DFT results

GGA-PBE gives Ti3AlSi (Pm-3m, cubic) a formation enthalpy of 0.12 eV per atom.